Simulation summary

a wurtzite AlN(0001) thin-film capacitor with its top and bottom Pt(111) electrodes shorted together (8 cation planes thick, fcc Pt strained to fit the film, abrupt single-domain model, with 1/3 N removed and 1/3 O added for each outermost cation at its top interface, polarized away from the top interface, at the interface that the polarization points away from) was studied in r2SCAN+rVV10 (remark: not checked against measurements; an electrode reconstructed), where its greatest height of the film's O beyond its outermost cations equals 0.25 Å.